Computed values

Crystal & Space group & Theory & Remark & Enthalpy of mixing ΔH$_{mix}$ from the I4/mmm end members W$_{2}$IrCu and Mo$_{2}$IrCu [meV per atom] \\
\hline
orthorhombic MoWIrCu & F222, No. 22 & vdW-DF-C09 & doubtful: it includes the strain energy of another functional's geometry & -6.877 \\